{"formula": "[Zr(C₂H₄NO₂)(OH)₃(H₂O)] dissolved in water", "case": "distorted octahedral, singlet, ligand bound by 1 O on N and 1 carbonyl O, protonated at amide N; ligand, in any protonation state: acetohydroxamate", "xc": "ωB97M-V/SMD//B3LYP-D4 with no outer waters", "Wiberg bond order from Zr to the ligand's O on N": 0.54, "Wiberg bond order from Zr to the ligand's carbonyl O": 0.38, "minimum Zr–OH Wiberg bond order": 0.83, "highest Wiberg bond index (WBI) between Zr and a hydroxide ligand": 0.85, "WBI for the Zr–O_water bond": 0.24}
{"formula": "[Zr(NH₂O)(OH)(H₂O)₅]2+ in water", "case": "distorted dodecahedral, singlet, ligand bound by 1 O on N and 1 amine N; ligand, in any protonation state: hydroxylamine", "xc": "ωB97M-V/SMD//B3LYP-D4 with no outer waters", "Wiberg bond order from Zr to the ligand's O on N": 0.71, "Wiberg bond index between Zr and the amine N of the ligand": 0.46, "bond order between zirconium and coordinated OH⁻ from Wiberg analysis": 0.87, "minimum Zr–water Wiberg bond order": 0.30, "largest Wiberg index between zirconium and any aqua ligand": 0.34}